First-principles data

crystal & space group & case & functional & result \\
\hline
M'-terbium orthotantalate & - & temperature: 300 & r2SCAN & κ$_L$ along c at 300 K (r2SCAN-BTE) 8.23 W/m-K \\
orthorhombic CdLi$_2$S$_4$Sn & Pmn2$_1$ & - & r2SCAN & crystal density 3.39 g/cc; formation energy with respect to competing phases -11 meV/atom; cohesive energy E$_c$ 3.43 eV/atom \\
Li2ZnSnSe4 & Pc & - & r2SCAN+rVV10 & heat of formation -0.9 eV/atom \\
tetragonal Cl$_4$GdLi & I4$_1$/a & temperature: 300 & Boltzmann equation in the hybrid HSE06 & avg. phonon linewidth/frequency (300 K, BTE, HSE06) 4.78 %; coherence fraction κ$_C$/κ$_L$ at 300 K (HSE06, BTE) 17.71 % \\
CrB-type GeY(111) surface & - & - & r2SCAN+rVV10 & surface energy 1.2 J/m2 \\
β′-AgZn(210) surface & Pm-3m & - & r2SCAN & E$_{vac}$ − E$_F$ 4.4 eV \\
Ti3NbAl2 & P-3m1 & (10-12) surface & r2SCAN+rVV10 & surface energy 2.3 J/m2 \\
monoclinic Ge$_2$O$_7$Sr$_3$(21-1) surface & P2$_1$/c & - & r2SCAN+rVV10 & surface energy 1.0 J/m2 \\